Simulation summary

1. PbSrHf₂O₆ (P4/mmm, No. 123), at the lattice parameters of BaSrHf₂O₆: PBEsol (remark: doubtful) electron effective mass 0.46 m_e
2. CdZn₃Se₂Te₂ (Pm, No. 6): PBEsol electron effective mass 0.07 m_e